monoclinic germanium monoselenide (space group Cc), (011) surface plane by r2SCAN+rVV10 => surface energy γ 0.42 J/m²
Fe2MnSn (space group P4/mmm), (110) surface by DFT (r2SCAN) => surface energy γ 1.42 J/m²
Nb2Co3Al (space group P63/mmc), (20-23) surface by DFT (r2SCAN) => surface energy γ 2.62 J/m²
trigonal PbGe2O6 (space group P-31m), (11-22) surface plane by DFT (r2SCAN) => surface energy γ 1.29 J/m²
orthorhombic titanium niobium rhenium boride (TiNb3Re2B4) (space group Amm2), (001) surface plane by DFT (LDA) => surface energy γ 3.84 J/m²
monoclinic NaAgGaAlO4 (space group Pc), (10-1) surface plane by DFT (r2SCAN) => surface energy γ 1.19 J/m²
MnPd15AsS15 (space group P1), (001) surface by DFT (r2SCAN) => surface energy γ 0.88 J/m²
pyrochlore thallium niobate, (311) surface plane by DFT (PBEsol) => surface energy γ 0.79 J/m²
tetragonal cadmium metaborate (space group I-4), (100) surface plane by DFT (r2SCAN) (remark: may be polar) => surface energy γ 2.46 J/m²
monoclinic SbAsO3 (space group P21/c), (110) surface plane by r2SCAN+rVV10 (remark: perhaps lowered by a distortion) => surface energy γ 0.30 J/m²
beta-zirconium molybdate, (11-1) surface plane by DFT (r2SCAN) => surface energy γ 0.61 J/m²
ZnAlReO3N (space group P-4m2), (211) surface by DFT (r2SCAN) (remark: may be polar) => surface energy γ 1.80 J/m²
rhombohedral nickel manganese vanadium oxide (Ni3Mn3V4O16) (space group R32), (11-20) surface plane by r2SCAN+U => surface energy γ 1.04 J/m²
tetragonal Fe-Be-Zn compound Fe10BeZn (space group P4/mmm), (001) surface plane by DFT (r2SCAN) => surface energy γ 1.73 J/m²
monoclinic yttrium pyrogermanate (space group C2/m), (111) surface plane by DFT (r2SCAN) => surface energy γ 1.22 J/m²
rhombohedral cesium barium oxide (Cs2BaO2) (space group R-3m), (0001) surface plane by r2SCAN+rVV10 => surface energy γ 0.11 J/m²